DFT results

- AuTlI3Br in Cc: r2SCAN meta-GGA (remark: doubtful: it includes the strain energy of another functional's geometry) AuTlBr₄–AuTlI₄ mixing energy (C2/m endmembers as reference) -0.222 meV per atom
- ScAgZnAl in F-43m, +3% biaxial strain in the (001) plane, other dimensions held: r2SCAN+rVV10 ⟨vF⟩ 8.191 10⁵ m/s
- Ba2SrCdS4 in P2/m: DD-r2SCANH computed minimum direct band gap 3.515 eV
- AlO in Immm: HSE06 hybrid DFT computed Eg 2.98 eV
- Mg₂TiZn₆ in P6/mmm, hexagonal: r2SCAN meta-GGA formation energy from the elements -0.13 eV/atom
- Ag3AuSn in Cm: DFT (PBEsol) formation energy from the elements -0.07 eV/atom
- Rb₂MnI₄ in I4/mmm, tetragonal: HSE06 hybrid DFT crystal density 3.928 g cm⁻³, avg. NN distance rNN 3.126 angstrom, lattice parameter along the a axis 5.840 angstrom, cell parameter along the c axis 18.18 angstrom, mean first-shell distance at the I site 2.908 angstrom
- SrAl2P2 in P63/mmc: evGW@r2SCAN computed Eg 0.93 eV